hydroxylated low-cristobalite SiO$_2$(101) with 4.9 non-geminal silanols per nm², etch step (*O)3Si(OH) + HF(g) + NH3(g) → (*O)3SiF + H2O(g) + NH3(g) (HF replacing OH, with NH3 as the proton's relay), 1.63 nm² supercell; transition-state theory on r²SCAN+rVV10 (remark: this method missed its lab check on barriers; a higher saddle may lie on the way; other bonds change too; the products lie above the transition state; the saddle covers only a later part of the step); log10 of the rate constant (s⁻¹) from the adsorbed state at 25 °C: -4.7; log10 of the rate constant (s⁻¹) from the adsorbed state at 250 °C: 3.3; log10 of the rate constant (s⁻¹) from the adsorbed state at 600 °C: 7.6